DFT results

According to GGA-PBEsol, Ta4MoC5 [R-3m, rhombohedral] (biaxial ε∥ = -1.5%, (10-10) plane) has a lattice constant a of 3.139 Å, a lattice constant c of 37.61 Å, a density of 13.83 g/cm³, a mean distance to the nearest neighbour of 2.185 Å, a shortest distance from Ta to its first shell of neighbours of 2.184 Å and a longest distance from Ta to its first shell of neighbours of 2.222 Å.